Simulation summary

Calculations on the Va$_\text{N}$-Va$_\text{B}$ associate in h-BN (space group P6$_{3}$/mmc) (at the measured lattice, charge -1, spin 1/2, about C2v symmetry, nucleus: B with 3 N at 1.43 to 1.45 Å, 3.78 Å from the atom with the most spin, mean of 2 alike) with PBEsol on HSE06 geometries yield an isotropic ¹¹B hyperfine coupling a of 2.28 MHz, an axial ¹¹B hyperfine coupling b (A∥ = a + 2b) of 0.54 MHz, a quadrupole coupling eQVzz/h of ¹¹B of 3.42 MHz and a net spin on the atom (in its Voronoi cell) of 0.002 electrons.